DFT results

Fe5PtPd3Ni (space group P4mm); EAM (force field); volume: 13 Å³ per atom
YAgS2 (space group C2); r²SCAN+D3(BJ)-ATM; theoretical smallest valence-to-conduction band gap at the same k-point: 2.558 eV
ZrNH (space group F-43m), (110) surface, 3.5 Å film; r²SCAN; E_surf: 1.2 J/m^2
InGaAl10N10As2 (space group P1); r²SCAN; volume: 12 Å³ per atom
AgAu5Sn4Sb4 (space group P-1, no. 2); PET-MAD-S 1.6 (machine-learned potential); enthalpy of formation: -0.1 eV per atom
VSiSb(1 0 0) surface (space group P4/nmm, no. 129), 5.3 Å film; MVS; net magnetic moment μ: 0.4 μB/atom
Ca3Mg3In2Ga(10-10) surface (space group P-62m, no. 189), 6.9 Å film; GGA-PBEsol; E_surf: 0.9 J/m^2
CdSb2 (space group I4122, no. 98), neutral Sb-on-Cd antisite defect (Sb_Cd), 24-atom cell, Cd-rich; PET-MAD-S 1.6 (machine-learned potential); defect formation energy: 1.3 eV
LaCuS2(11-20) surface (space group P3m1, no. 156), 6.1 Å film; r²SCAN+rVV10; theoretical smallest valence-to-conduction band gap at the same k-point: 1.802 eV
InAl2P2As (space group P63mc, no. 186), Ge atom occupying an As lattice site (Ge_As), 1 in 8; r²SCAN; ΔE_sub: 1.4 eV
PtAgBi2 (space group P-3m1, no. 164); r²SCAN+SOC; density of states N(E) averaged over approximately EF ± 0.4 eV: 0.387 states/eV per atom
ordered SnPtS0.5Se3.5 (space group Cm, no. 8), ultrathin sheet, 2 layers; HSE; conduction-band effective mass: 0.60 m0
LaZnPS (space group R-3m); GGA-PBEsol; G_VRH: 26.82 GPa; VRH Young's modulus: 70.91 GPa; elastic stiffness constant C11: 98.30 GPa; elastic stiffness constant C12: 52.84 GPa; elastic stiffness constant C13: 50.71 GPa; elastic stiffness constant C33: 92.55 GPa
germanium phosphide (space group R-3m, no. 166), ultrathin sheet, 2 layers; r²SCAN+D3(BJ); ionization potential (IP): 5.4 eV
RbLiZnO2(1 0 0) surface (space group I-4m2, no. 119), 7.0 Å film; PBEsol+D3(BJ) (remark: doubtful: it includes the strain energy of another functional's geometry); E_surf: 1.0 J/m^2
HfNbCS (space group P-6m2, no. 187); r²SCAN; enthalpy of formation: -1.3 eV per atom